crystal	space group	functional	mass per unit volume [g/cm³]	average nearest-neighbour interatomic distance [Å]	a [Å]	c-axis lattice parameter [Å]	mean first-shell distance at the Re site [Å]
Re5As4	I4/m	GGA-PBE	13.34	2.519	8.907	3.863	2.667